Computed values

According to r2SCAN+rVV10, monoclinic Ti2SiS5 in C2/m has a density of 3.10 g/cm³, an energy above competing phases of 38 meV/atom, a cohesive energy of 5.04 eV/atom and a states at Fermi level of 0.23 per eV per atom. At the r2SCAN+U level, tetragonal K13Fe17O32 in I-4 shows a density of 3.32 g/cm³ and an energy above competing phases of 46 meV/atom. At the r2SCAN+U level, monoclinic Ti2GeO5 in P2_1/c shows a density of 4.35 g/cm³ and an energy above competing phases of 36 meV/atom. At the r2SCAN+rVV10 level, Cd2SnSiAs4 in I-4 shows a density of 5.41 g/cm³, an energy above competing phases of 2 meV/atom and a cohesive energy of 3.08 eV/atom.